* CrNbS4, two-dimensional structure: optB86b-vdW (remark: not the ground state) net magnetic moment μ 0.5 Bohr magnetons per atom
* tetragonal Hg2MgSeTe2 in #119: SevenNet-l3i5 (machine-learned potential) (remark: without LO-TO splitting) ω_max(Γ) 241 1/cm
* trigonal CeO3Sr in #156: DFT (PBE) cell volume per atom 16 Å3/atom
* rhombohedral S3SnSr in #160: DFT (PBE) cell volume per atom 25 Å3/atom
* TaNiH in Amm2: MACE-MPA-0 (machine-learned potential) wavenumber of the lowest-lying optical phonon at the Brillouin zone centre (negative if imaginary) -197.2 1/cm
* ScCu2InO4 in P-3m1, +3% biaxial strain in the (0001) plane: DFT (PBEsol) (remark: doubtful) average in-plane stress (tensile positive) 5.719 GPa
* monoclinic Si2TaZr in #11: PET-OMat-S (machine-learned potential) bulk modulus B 167 GPa
* orthorhombic CdGeO4Zn in #51: MACE-MPA-0+D3(BJ) (machine-learned potential) bulk modulus B 148 GPa